Simulation summary

We ran r2SCAN on ZnCrF$_{6}$ (R$\bar{3}$) (under uniaxial strain of +2.4% in the [0001] direction, other dimensions fixed) and found that its net spin moment is 0.25 μ_B/atom.
When TaNi (P4/mmm) (fixed TaPd cell) is calculated with PBEsol, the net spin moment is 0.00 μ_B/atom.
When Co$_{2}$GeS$_{4}$ (I$\bar{4}$2m) is calculated with HSE06 (remark: doubtful: it relaxed to a cell whose proportions differ from the given one's by over 8%), the net spin moment is 0.00 μ_B/atom.
We ran PBEsol on Co$_{4}$PtNi (P6/mmm) and found that its net spin moment is 1.33 μ_B/atom.
We ran BEEF-vdW on Fe3N2 (I4/mmm) (-0.75% uniaxial strain along [100]) (remark: not the ground state) and found that its net spin moment is 0.00 μ_B/atom.
When Ni$_{2}$Co$_{3}$ (I4/mmm) is calculated with LDA, the net spin moment is 1.22 μ_B/atom. Experimentally, Co0.6Ni0.4 (alloy, Fm-3m) has a saturation moment per atom of 1.33 μB.
When FeNi$_{2}$Te$_{3}$ (R$\bar{3}$c) is calculated with PBEsol, the net spin moment is 0.08 μ_B/atom.
We ran LDA on MoCo$_{2}$ (Fd$\bar{3}$m) and found that its net spin moment is 0.24 μ_B/atom.
When TiN (P-6m2) is calculated with r2SCAN+SOC (remark: doubtful), the net spin moment is 0.36 μ_B/atom.
When full-Heusler CrCo$_{2}$Al (-1% biaxial strain parallel to (001)) is calculated with PBEsol+SOC, the net spin moment is 0.75 μ_B/atom. Experiment gives unstrained CrCo2Al (Fm-3m) a saturation moment per atom of 0.388 μB (at 4.2 or 5 K).
When hexagonal MnCoGe (P63/mmc) is calculated with LDA, the net spin moment is 1.03 μ_B/atom. In the lab, it shows a saturation moment per atom of 0.92 μB (Ni2In type, approximate).
When MnAl$_{2}$ (P6/mmm) is calculated with PBEsol (remark: not the ground state), the net spin moment is 0.49 μ_B/atom.